Computed values

Fe2Co4ZnSi (space group P4/nmm), 2 + 2 superlattice | r2SCAN | Poisson's ratio (Hill average): 0.280 | longitudinal speed of sound in a polycrystal: 6.523 km/s | transverse speed of sound in a polycrystal: 3.608 km/s | elastic Debye temperature: 537.1 K